Calculated properties

1. amorphous TiO2 with 4.1 OH per nm², reaction [C2H3O2]* + Ru(tmm)(CO)3 → [C2H3O2]Ru(tmm)(CO)2* + CO (Ru(tmm)(CO)3 = tricarbonyl(trimethylenemethane)ruthenium) at a full inhibitor layer of acetic acid (bound by AcOH + OH* → C2H3O2* + H2O; 4.1 per nm²), less one molecule per cell,, 1.46 nm² cell: r2SCAN+rVV10 (remark: an unconfirmed saddle; one patch of a glass that a learned potential made) reacting Ru-O distance at the transition state 2.68 Å, reacting Ru-C distance at the transition state 2.79 Å
2. amorphous SiO2 with 4.1 OH/nm², reaction Ru(acac)2(CO)2 → Ru(acac)2(CO)* + CO (Ru(acac)2(CO)2 = bis(acetylacetonato)dicarbonylruthenium) at a full inhibitor layer of bis(dimethylamino)dimethylsilane (bound by SiMe2(NMe2)2 + H* → SiC4H12N* + C2H7N; 2.1 per nm²), 1.45 nm² of surface per supercell: r2SCAN+rVV10 (remark: one patch of a glass that a learned potential made; the slab has a lower form) reacting Ru-O distance at the transition state 3.54 Å, reacting Ru-C distance at the transition state 2.99 Å
3. bare TiN(100), reaction RuO4 → RuO3* + O* at a full inhibitor layer of butylamine (bound by BuNH2 → C4H10N* + ½ H2; 5.6 per nm²), 1.78 nm² cell: r2SCAN+rVV10 (remark: an unconfirmed saddle; other bonds change too; the inhibitors move aside, over an unknown barrier) reacting Ru-O distance at the transition state 2.15 Å, reacting Ru-Ti distance at the transition state 2.75 Å, reacting O-Ti distance at the transition state 1.95 Å
4. clean (111) facet of Cu, reaction RuO4 → RuO3* + O* at a full inhibitor layer of pyrrole (bound by pyrrole → C4H4N* + ½ H2; 4.0 per nm²), 1.48 nm² of surface per supercell: r2SCAN+rVV10 (remark: the inhibitors move aside, over an unknown barrier) reacting Ru-O distance at the transition state 2.32 Å, reacting Ru-Cu distance at the transition state 2.48 Å, reacting O-Cu distance at the transition state 1.91 Å